Mo(110), with half a layer of O in threefold hollows (2×1), surface O atom (bonded to 3 Mo, and to Ru of the adsorbate; 0.1 Å above the adsorbate-free surface's top heavy atom) beside reacted tricarbonyl(1,3-cyclohexadiene)ruthenium (split into C8H8O2Ru (on Mo and O) and CO (on Mo)), coverage 0.89 per nm² by r²SCAN ΔSCF on r²SCAN+rVV10 geometries (remark: its lab check passed, but had no case like this; other products may be lower) => O 1s core-electron binding energy (CEBE) from EF on a scale anchored to one measured line 530.33 eV
α-ThSi2-type Ge₂La, r2SCAN structure by DFT-HSE06 => vF (Fermi-surface average) 8.24 ×10⁵ m/s
gas-phase electron-impact dissociative ionization e + AlH(PH₃) → Al(PH₃)⁺ + H + 2e by PBE0-D3(BJ)//ωB97X-D3(BJ) (remark: not checked against measurements) => reaction threshold energy from thermochemistry at 0 K 8.34 eV
hexafluoroacetylacetone (enol) adsorbed on bare monoclinic HfO2(-111), coverage 0.76 per nm², reacted: split into C5HO2F6 (on Hf) and H (on O), 1 O-H bond opened by rev-vdW-DF2//r²SCAN+rVV10 (remark: not checked against measurements; other products may be lower) => energy of reactive adsorption from the gas phase, negative for exothermic adsorption -2.40 eV
bare W(110), reaction pyrrole → NC4H4* + H* (by N-H scission), 1.13 nm² cell by r²SCAN+rVV10 => dTS(N–H) of the bond cleaved in the reaction 1.37 Å, lower limit of the transition-state imaginary frequency 1362 1/cm
amorphous SiO₂ with a methylated surface, used as a model of SiOCH, having 2.8 Si-CH₃ and 1.4 OH per square nanometer, reaction O-H* + MoO2Cl2 → O-MoO2Cl* + HCl at a full inhibitor layer of acetylacetone (enol) (bound by Hacac + OH* → C5H7O2* + H2O; 0.7 per nm²), 1.45 nm² cell, gas at 10 Pa by transition-state theory on HSE06-D3(BJ)//r²SCAN+rVV10 (remark: not checked against measurements; one patch of a glass that a learned potential made; the slab may have a lower form; with estimated vibrations) => Ea(from adsorbed state, 400 °C) in the Arrhenius rate law 2.00 eV, decadic logarithm of the rate coefficient in s⁻¹ for reaction out of the adsorbed state at 400 °C -2.6, log10(k_−1/s⁻¹) for the reverse step at 400 °C 4.3, log10(k_des/s⁻¹) of the gaseous product at 400 °C 12.8, log10 of the reaction probability per surface collision at 400 °C -15.1
a-Al₂O₃ (7.2 OH/nm²), reaction O-H* + Mo(MeCp)(CO)2(NO) → O-Mo(CO)2(NO)* + MeCpH (Mo(MeCp)(CO)2(NO) = dicarbonyl(methylcyclopentadienyl)(nitrosyl)molybdenum) at a full inhibitor layer of acetic acid (bound by AcOH + OH* → C2H3O2* + H2O; 5.4 per nm²), 1.11 nm² cell by r²SCAN+rVV10 (remark: one patch of a glass that a learned potential made; the reference layer relaxed to a lower form; the slab has a lower form) => reacting H-C distance at the transition state 1.37 Å, reacting Mo-O distance at the transition state 2.12 Å, reacting O-H distance at the transition state 1.30 Å, shortest reacting Mo–C distance at the TS (of 5) 2.54 Å, reacting Mo-C distance at the transition state, longest of 5 3.90 Å
Cu2O(100) with 5.6 bridging OH per nm² (a model of copper's native oxide), acetylacetone (enol) adsorbed, 1.43 nm² cell, gas at 10 Pa by transition-state theory on optB88-vdW//r²SCAN+rVV10 (remark: not checked against measurements) => log10 of the equilibrium fractional coverage by the intact molecule at 250 °C, ignoring reactions -5.5
adlayer of acac on Ni/Si-terminated NiSi(010) (axes b < a < c), 1.73 nm² cell, acac: acetylacetonate by rev-vdW-DF2 (remark: not checked against measurements; a forced packing, past saturation) => average formation energy ΔE_form per adsorbed species at 4.0 adsorbates/nm², with gaseous CH₄, H₂O and H₂ as references 4.04 eV, average formation energy ΔE_form per adsorbed species at 4.6 adsorbates/nm², with gaseous CH₄, H₂O and H₂ as references 4.45 eV
NO adsorbed on β-Si3N4(0001) with 6.0 NH2 and 6.0 NH per nm², coverage 0.67 per nm², intact by r²SCAN+rVV10 (remark: not checked against measurements) => energy of adsorption, negative when adsorption is favorable -0.22 eV
solid Zr(C8H13O3)2(OiPr)2 (C8H13O3 has SMILES CC([O-])=CC(=O)OC(C)(C)C), molecular crystal, space group C2/c, 2 formula units per primitive cell, an ordered model of a disordered crystal by r²SCAN-D4//rev-vdW-DF2 (remark: the same calculation in rev-vdW-DF2 missed its lab check on differences between like compounds) => E_sub (no ZPE or thermal corrections) 123.9 kJ mol⁻¹, heat of sublimation at 298 K (approximated as static energy − 2RT) 118.9 kJ mol⁻¹, D4 London dispersion contribution to the sublimation energy (no vibrations) 88.0 kJ mol⁻¹
a-InGaZnO₄ model prepared by cooling at 270 K/ps, O atom (bonded to 2 Ga and 1 Zn; 2.97 Å from the defect) at an O vacancy holding two H (charge +2; as one H on metal and a hydroxyl; the missing O was bonded to 2 In and 2 Ga; nearest metals Ga at 1.8 Å, In at 2.0 Å, Ga at 2.4 Å, In at 2.6 Å and In at 3.7 Å) by DFT-r2SCAN (remark: not checked against measurements; a learned potential made the glass; without the cell's charged background, about 0.2 eV higher per unit of positive charge; with the core hole its sign may differ) => ΔEB(O 1s, initial state) with respect to the pristine-film O average 0.62 eV, initial-state ΔBE(O 1s) vs. the same atom without the defect 0.05 eV
As₂Hf₃ [Pnma], r2SCAN structure, axes b < c < a by DFT-r2SCAN => ballistic-limit conductance per cross-sectional area, current crossing the (111) plane 0.217 ×10¹⁵ S/m²
excess fluorine atom in a-TiSi, in one cell, at the highest saddle of the easiest endless path, with nearby atoms Ti 2.10, Ti 2.12, Ti 2.19, Si 2.28 Å away by DFT-r2SCAN (remark: a learned potential made the glass) => F net atomic charge (Bader partitioning) -0.89 e, estimated fluorine partial volume v_F 11.3 Å^3, maximum atomic displacement in the host (occurring for Si) 0.80 Å
gaseous YHCl2, name: dichlorohydridoyttrium by ωB97M-V without VV10//ωB97X-D3(BJ) => permanent dipole moment (PDM) 0.32 D
SiH3(NMe2) adsorbed on bare Si(100), with buckled dimers (p(2×2)), coverage 0.85 per nm², intact by HSE06-D3//r²SCAN+rVV10 (remark: the same calculation in r2SCAN+rVV10 missed its lab check; at best metastable, as a reacted form is lower in r2SCAN+rVV10) => energy of adsorption, negative when adsorption is favorable -2.00 eV